Calculated properties

We ran LAK with a full core hole on r2SCAN geometries on an O atom (neighbours Ga at 1.87 Å (which has 5 O), Ga at 1.88 Å (4 O), Ga at 1.96 Å (4 O); 2.87 Å from the defect) at an O vacancy (charge +2; the missing O was bonded to 2 In and 2 Ga; nearest metals Ga at 2.0 Å, In at 2.4 Å, In at 3.0 Å, Ga at 3.1 Å and In at 3.3 Å) in amorphous indium gallium oxide with an atomic In:Ga ratio of 1:5 (remark: such values missed their lab check; a learned potential made the glass; includes a lasting rearrangement of the glass) and found that its shift of the onset of the O K-edge absorption (relative to the same atom without the defect) is 0.59 eV and its shift of the centroid of the O K-edge absorption (relative to the same atom without the defect) is 0.12 eV.
When an O atom (neighbours Ga at 1.84 Å (which has 4 O), Ga at 1.91 Å (4 O), Ga at 1.94 Å (3 O); 2.43 Å from the defect) at an O vacancy (charge 0; the missing O was bonded to 2 In and 1 Ga; nearest metals Ga at 1.4 Å, In at 2.1 Å, In at 2.5 Å, Ga at 2.9 Å and Ga at 3.3 Å) in amorphous indium gallium oxide with an atomic In:Ga ratio of 1:2 is calculated with r2SCAN with half a core hole (remark: such values missed their lab check; a learned potential made the glass), the shift of the onset of the O K-edge absorption (relative to the same atom without the defect) is 0.19 eV and the shift of the centroid of the O K-edge absorption (relative to the same atom without the defect) is -0.25 eV.
When an O atom (of a hydroxyl; neighbours In at 2.10 Å (which has 4 O), In at 2.29 Å (6 O), In at 2.38 Å (6 O); H at 1.002 Å; 1.0 Å from the defect) at interstitial H (charge +1; as a hydroxyl; nearest metals In at 2.5 Å, In at 2.7 Å, In at 2.8 Å, In at 2.8 Å and In at 2.9 Å) in amorphous indium zinc oxide with an atomic In:Zn ratio of 5:1 is calculated with r2SCAN with half a core hole (remark: such values missed their lab check; a learned potential made the glass), the shift of the onset of the O K-edge absorption (relative to the same atom without the defect) is 2.02 eV and the shift of the centroid of the O K-edge absorption (relative to the same atom without the defect) is 1.43 eV.
We ran r2SCAN with a full core hole on an O atom (neighbours Ga at 1.90 Å (which has 5 O), Ga at 1.99 Å (4 O), In at 2.13 Å (6 O), In at 2.43 Å (6 O); 2.79 Å from the defect) at an O vacancy (charge +2; the missing O was bonded to 1 In and 2 Ga; nearest metals Ga at 2.3 Å, Ga at 2.4 Å, In at 2.4 Å, Ga at 3.1 Å and Ga at 3.1 Å) in amorphous indium gallium oxide with an atomic In:Ga ratio of 2:1 (remark: such values missed their lab check; a learned potential made the glass; the structure isn't a minimum in HSE06; includes a lasting rearrangement of the glass) and found that its shift of the onset of the O K-edge absorption (relative to the same atom without the defect) is -0.37 eV and its shift of the centroid of the O K-edge absorption (relative to the same atom without the defect) is 0.10 eV.
When an O atom (neighbours Zn at 1.94 Å (which has 4 O), Zn at 1.97 Å (4 O), Zn at 1.98 Å (4 O), Zn at 2.05 Å (3 O); 2.85 Å from the defect) at an O vacancy (charge 0; the missing O was bonded to 4 Zn; nearest metals Zn at 1.3 Å, Zn at 1.7 Å, Zn at 1.8 Å, Zn at 2.9 Å and Zn at 3.5 Å) in amorphous gallium zinc oxide with an atomic Ga:Zn ratio of 1:5 is calculated with r2SCAN with a full core hole (remark: such values missed their lab check; a learned potential made the glass), the shift of the onset of the O K-edge absorption (relative to the same atom without the defect) is -0.36 eV and the shift of the centroid of the O K-edge absorption (relative to the same atom without the defect) is 0.06 eV.
We ran r2SCAN with half a core hole on an O atom (neighbours Zn at 2.04 Å (which has 4 O), Zn at 2.05 Å (4 O), Zn at 2.07 Å (4 O), In at 2.07 Å (4 O); 2.31 Å from the defect) at an O vacancy (charge +2; the missing O was bonded to 2 In and 2 Zn; nearest metals In at 2.1 Å, In at 2.2 Å, Zn at 2.4 Å, Zn at 2.7 Å and Zn at 3.3 Å) in amorphous indium zinc oxide with an atomic In:Zn ratio of 1:1 (remark: such values missed their lab check; a learned potential made the glass) and found that its shift of the onset of the O K-edge absorption (relative to the same atom without the defect) is -1.09 eV and its shift of the centroid of the O K-edge absorption (relative to the same atom without the defect) is 0.07 eV.
We ran r2SCAN with half a core hole on an O atom (of a hydroxyl; neighbours Zn at 2.11 Å (which has 4 O), In at 2.17 Å (5 O), In at 2.34 Å (6 O); H at 0.980 Å; 0.98 Å from the defect) at interstitial H (charge +1; as a hydroxyl; nearest metals Zn at 2.4 Å, In at 2.5 Å, Zn at 2.7 Å, In at 2.8 Å and Ga at 2.8 Å) in amorphous In-Ga-Zn oxide (In:Ga:Zn = 3:1:2) (remark: such values missed their lab check; a learned potential made the glass) and found that its shift of the onset of the O K-edge absorption (relative to the same atom without the defect) is 2.30 eV and its shift of the centroid of the O K-edge absorption (relative to the same atom without the defect) is 1.11 eV.
When an O atom (neighbours In at 2.16 Å (which has 5 O), In at 2.21 Å (5 O), In at 2.32 Å (5 O), Zn at 2.48 Å (5 O); 1.65 Å from the defect) at an O vacancy (charge +2; the missing O was bonded to 3 In and 1 Zn; nearest metals In at 2.0 Å, Zn at 2.3 Å, In at 2.4 Å, In at 2.7 Å and In at 3.5 Å) in amorphous In-Zn oxide (In:Zn = 1:3) is calculated with r2SCAN with half a core hole (remark: such values missed their lab check; a learned potential made the glass; includes a lasting rearrangement of the glass), the shift of the onset of the O K-edge absorption (relative to the same atom without the defect) is -0.57 eV and the shift of the centroid of the O K-edge absorption (relative to the same atom without the defect) is -1.16 eV.
When an O atom (of a hydroxyl; neighbours Ga at 1.86 Å (which has 4 O), Zn at 2.02 Å (5 O); H at 0.969 Å; 0.97 Å from the defect) at interstitial H (charge +1; as a hydroxyl; nearest metals Ga at 2.3 Å, Zn at 2.5 Å, Ga at 2.5 Å, Ga at 2.5 Å and Zn at 2.8 Å) in amorphous multicomponent oxide with In, Ga and Zn cations in a mole ratio of 1:4:1 is calculated with r2SCAN with half a core hole (remark: such values missed their lab check; a learned potential made the glass), the shift of the onset of the O K-edge absorption (relative to the same atom without the defect) is 1.88 eV and the shift of the centroid of the O K-edge absorption (relative to the same atom without the defect) is 0.86 eV.
When an O atom (neighbours Ga at 1.80 Å (which has 4 O), Zn at 1.91 Å (4 O), Zn at 1.91 Å (4 O); 3.32 Å from the defect) at an O vacancy (charge +2; the missing O was bonded to 1 Ga and 2 Zn; nearest metals Zn at 2.5 Å, Zn at 2.5 Å, Ga at 2.8 Å, Ga at 3.1 Å and Ga at 3.4 Å) in amorphous gallium zinc oxide with an atomic Ga:Zn ratio of 1:1 is calculated with r2SCAN with half a core hole (remark: such values missed their lab check; a learned potential made the glass; includes a lasting rearrangement of the glass), the shift of the onset of the O K-edge absorption (relative to the same atom without the defect) is -0.53 eV and the shift of the centroid of the O K-edge absorption (relative to the same atom without the defect) is 0.05 eV.
When an O atom (neighbours Ga at 1.88 Å (which has 4 O), In at 2.07 Å (4 O), Zn at 2.09 Å (4 O), Ga at 2.11 Å (5 O); 2.47 Å from the defect) at an O vacancy (charge +2; the missing O was bonded to 2 In, 1 Ga and 1 Zn; nearest metals Ga at 2.1 Å, In at 2.3 Å, Zn at 2.6 Å, In at 3.1 Å and Zn at 3.3 Å) in amorphous multicomponent oxide with In, Ga and Zn cations in a mole ratio of 1:2:1 is calculated with r2SCAN with half a core hole (remark: such values missed their lab check; a learned potential made the glass), the shift of the onset of the O K-edge absorption (relative to the same atom without the defect) is -0.57 eV and the shift of the centroid of the O K-edge absorption (relative to the same atom without the defect) is -0.42 eV.
We ran r2SCAN with half a core hole on an O atom (neighbours Ga at 1.85 Å (which has 4 O), Ga at 1.92 Å (4 O), Zn at 1.95 Å (3 O); 1.98 Å from the defect) at an O vacancy (charge +2; the missing O was bonded to 2 Ga and 1 Zn; nearest metals Ga at 2.3 Å, Zn at 2.3 Å, Ga at 2.4 Å, Ga at 3.1 Å and Ga at 3.4 Å) in amorphous gallium zinc oxide with an atomic Ga:Zn ratio of 2:1 (remark: such values missed their lab check; a learned potential made the glass) and found that its shift of the onset of the O K-edge absorption (relative to the same atom without the defect) is 0.32 eV and its shift of the centroid of the O K-edge absorption (relative to the same atom without the defect) is -0.18 eV.
We ran r2SCAN with half a core hole on an O atom (neighbours Ga at 1.89 Å (which has 4 O), Ga at 1.97 Å (4 O), In at 2.20 Å (5 O); 1.97 Å from the defect) at an O vacancy (charge +2; the missing O was bonded to 1 In and 2 Ga; nearest metals Ga at 2.0 Å, In at 2.0 Å, Ga at 3.0 Å, Ga at 3.1 Å and Ga at 3.5 Å) in amorphous multicomponent oxide with In, Ga and Zn cations in a mole ratio of 2:3:1 (remark: such values missed their lab check; a learned potential made the glass) and found that its shift of the onset of the O K-edge absorption (relative to the same atom without the defect) is -0.39 eV and its shift of the centroid of the O K-edge absorption (relative to the same atom without the defect) is -0.27 eV.
We ran r2SCAN with a full core hole on an O atom (neighbours Ga at 1.82 Å (which has 4 O), Zn at 1.92 Å (4 O), Zn at 1.93 Å (4 O); 2.99 Å from the defect) at an O vacancy (charge 0; the missing O was bonded to 4 Zn; nearest metals Zn at 1.5 Å, Zn at 1.5 Å, Zn at 1.8 Å, Ga at 2.9 Å and Zn at 3.0 Å) in amorphous Ga-Zn oxide (Ga:Zn = 1:2) (remark: such values missed their lab check; a learned potential made the glass) and found that its shift of the onset of the O K-edge absorption (relative to the same atom without the defect) is -0.45 eV and its shift of the centroid of the O K-edge absorption (relative to the same atom without the defect) is 0.09 eV.
When an O atom (neighbours Ga at 1.85 Å (which has 4 O), Zn at 1.91 Å (4 O), In at 2.16 Å (5 O); 1.68 Å from the defect) at an O vacancy (charge +2; the missing O was bonded to 1 In, 1 Ga and 2 Zn; nearest metals Zn at 1.9 Å, Ga at 2.0 Å, Zn at 2.4 Å, In at 2.5 Å and Ga at 3.2 Å) in amorphous InGaZnO4 (a-InGaZnO4) is calculated with r2SCAN with half a core hole (remark: such values missed their lab check; a learned potential made the glass), the shift of the onset of the O K-edge absorption (relative to the same atom without the defect) is 1.11 eV and the shift of the centroid of the O K-edge absorption (relative to the same atom without the defect) is 0.46 eV.
We ran LAK with a full core hole on r2SCAN geometries on an O atom (neighbours Zn at 1.89 Å (which has 3 O), Zn at 1.99 Å (4 O), In at 2.16 Å (4 O), In at 2.28 Å (6 O); 2.69 Å from the defect) at an O vacancy (charge 0; the missing O was bonded to 2 In and 2 Zn; nearest metals Zn at 1.6 Å, In at 1.9 Å, In at 2.2 Å, Zn at 2.4 Å and In at 3.5 Å) in amorphous In-Ga-Zn oxide (In:Ga:Zn = 2:1:1) (remark: such values missed their lab check; a learned potential made the glass) and found that its shift of the onset of the O K-edge absorption (relative to the same atom without the defect) is -0.74 eV and its shift of the centroid of the O K-edge absorption (relative to the same atom without the defect) is -0.10 eV.
We ran r2SCAN with half a core hole on an O atom (of a hydroxyl; neighbours Zn at 2.04 Å (which has 4 O), In at 2.17 Å (6 O), In at 2.24 Å (5 O); H at 0.979 Å; 0.98 Å from the defect) at interstitial H (charge +1; as a hydroxyl; nearest metals Zn at 2.5 Å, In at 2.5 Å, In at 2.7 Å, In at 2.7 Å and In at 2.8 Å) in amorphous indium zinc oxide with an atomic In:Zn ratio of 1:2 (remark: such values missed their lab check; a learned potential made the glass) and found that its shift of the onset of the O K-edge absorption (relative to the same atom without the defect) is 2.34 eV and its shift of the centroid of the O K-edge absorption (relative to the same atom without the defect) is 1.59 eV.
We ran r2SCAN with a full core hole on an O atom (of a hydroxyl; neighbours Zn at 2.09 Å (which has 4 O), In at 2.16 Å (6 O), Zn at 2.18 Å (6 O); H at 0.977 Å; 0.98 Å from the defect) at interstitial H (charge +1; as a hydroxyl; nearest metals Zn at 2.4 Å, Zn at 2.6 Å, In at 2.7 Å, In at 2.7 Å and In at 2.8 Å) in amorphous In-Ga-Zn oxide (In:Ga:Zn = 2:2:1) (remark: such values missed their lab check; a learned potential made the glass) and found that its shift of the onset of the O K-edge absorption (relative to the same atom without the defect) is 2.19 eV and its shift of the centroid of the O K-edge absorption (relative to the same atom without the defect) is 0.70 eV.
When an O atom (of a hydroxyl; neighbours Zn at 1.97 Å (which has 4 O), Zn at 2.08 Å (5 O), Zn at 2.21 Å (5 O); H at 0.976 Å; 0.98 Å from the defect) at interstitial H (charge +1; as a hydroxyl; nearest metals Zn at 2.4 Å, Zn at 2.5 Å, Zn at 2.5 Å, Zn at 2.7 Å and In at 3.2 Å) in amorphous multicomponent oxide with In, Ga and Zn cations in a mole ratio of 1:1:4 is calculated with r2SCAN with a full core hole (remark: such values missed their lab check; a learned potential made the glass), the shift of the onset of the O K-edge absorption (relative to the same atom without the defect) is 1.62 eV and the shift of the centroid of the O K-edge absorption (relative to the same atom without the defect) is 0.72 eV.
We ran r2SCAN with a full core hole on an O atom (of a hydroxyl; neighbours Zn at 2.06 Å (which has 4 O), Zn at 2.07 Å (4 O), Zn at 2.09 Å (4 O); H at 0.970 Å; 0.97 Å from the defect) at interstitial H (charge +1; as a hydroxyl; nearest metals Zn at 2.4 Å, Zn at 2.5 Å, Zn at 2.5 Å, Zn at 2.6 Å and Zn at 2.7 Å) in amorphous In-Zn oxide (In:Zn = 1:5) (remark: such values missed their lab check; a learned potential made the glass; includes a lasting rearrangement of the glass) and found that its shift of the onset of the O K-edge absorption (relative to the same atom without the defect) is 1.10 eV and its shift of the centroid of the O K-edge absorption (relative to the same atom without the defect) is 0.77 eV.
We ran r2SCAN with a full core hole on an O atom (neighbours Ga at 1.93 Å (which has 4 O), Zn at 2.02 Å (4 O), Zn at 2.02 Å (4 O), In at 2.11 Å (4 O); 3.98 Å from the defect) at an O vacancy (charge 0; the missing O was bonded to 1 In, 2 Ga and 1 Zn; nearest metals In at 1.6 Å, Ga at 2.0 Å, Zn at 2.1 Å, Ga at 2.2 Å and Zn at 3.6 Å) in amorphous multicomponent oxide with In, Ga and Zn cations in a mole ratio of 1:3:2 (remark: such values missed their lab check; a learned potential made the glass) and found that its shift of the onset of the O K-edge absorption (relative to the same atom without the defect) is 0.30 eV and its shift of the centroid of the O K-edge absorption (relative to the same atom without the defect) is -0.11 eV.
We ran r2SCAN with a full core hole on a hydroxyl's O at interstitial H (charge +1) in amorphous multicomponent oxide with In, Ga and Zn cations in a mole ratio of 3:2:1 (remark: such values missed their lab check; a learned potential made the glass; some sites include a lasting rearrangement of the glass) and found that its shift of the onset of the O K-edge absorption (relative to the same atom without the defect, mean over the 8 sites where it's bonded to 2 In and 1 Ga) is 2.05 eV, its shift of the onset of the O K-edge absorption (relative to the same atom without the defect, mean over the 4 sites where it's bonded to 2 In and 1 Zn) is 1.73 eV, its shift of the onset of the O K-edge absorption (relative to the same atom without the defect, mean over the 5 sites where it's bonded to 1 In and 1 Ga) is 1.79 eV, its shift of the centroid of the O K-edge absorption (relative to the same atom without the defect, mean over 32 sites) is 0.93 eV, its shift of the centroid of the O K-edge absorption (relative to the same atom without the defect, lowest of 32 sites) is 0.46 eV and its shift of the centroid of the O K-edge absorption (relative to the same atom without the defect, highest of 32 sites) is 1.55 eV.
When an O atom (neighbours Ga at 1.87 Å (which has 4 O), Ga at 1.88 Å (5 O), Ga at 1.89 Å (4 O); 2.45 Å from the defect) at an O vacancy (charge 0; the missing O was bonded to 2 Ga and 1 Zn; nearest metals Ga at 1.3 Å, Zn at 1.8 Å, Ga at 2.4 Å, Ga at 2.9 Å and Zn at 3.5 Å) in amorphous Ga-Zn oxide (Ga:Zn = 5:1) is calculated with r2SCAN with a full core hole (remark: such values missed their lab check; a learned potential made the glass), the shift of the onset of the O K-edge absorption (relative to the same atom without the defect) is -0.35 eV and the shift of the centroid of the O K-edge absorption (relative to the same atom without the defect) is -0.20 eV.
When an O atom (of a hydroxyl; neighbours Zn at 1.90 Å (which has 4 O), Zn at 2.06 Å (4 O), In at 2.32 Å (6 O); H at 1.008 Å; 1.01 Å from the defect) at interstitial H (charge +1; as a hydroxyl; nearest metals Zn at 2.4 Å, Zn at 2.6 Å, Zn at 2.8 Å, Ga at 2.9 Å and In at 3.0 Å) in amorphous multicomponent oxide with In, Ga and Zn cations in a mole ratio of 1:1:2 is calculated with r2SCAN with a full core hole (remark: such values missed their lab check; a learned potential made the glass; includes a lasting rearrangement of the glass), the shift of the onset of the O K-edge absorption (relative to the same atom without the defect) is 2.20 eV and the shift of the centroid of the O K-edge absorption (relative to the same atom without the defect) is 1.04 eV.